Simulation summary

transition-state theory on optB88-vdW//r2SCAN+rVV10 predicts that methanesulfonic acid adsorbed on bare W(110) (1.13 nm² cell, gas at 10 Pa) (remark: not checked against measurements; a lower, reacted state exists) has a log10 of the equilibrium fractional coverage by the intact molecule, ignoring reactions (250 °C) of -3.0.